First-principles data

Compound  Symmetry  System  Method  Remark  Result
cubic CmPd3  Pm-3m, #221  -  v2-sregTM  not the ground state  DOS within ~0.2 eV of EF 0.393 states/eV per atom; average electron speed at the Fermi level 5.128 10⁵ m/s; spin polarization ratio near the Fermi energy 3.64 %; largest single-site spin moment (m_max) 6.673 μ_B
hexagonal Ca2LaGa6 (10-10)  P6/mmm, #191  slab thickness = 12.7 Å  HSEsol  -  DOS within ~0.2 eV of EF 0.639 states/eV per atom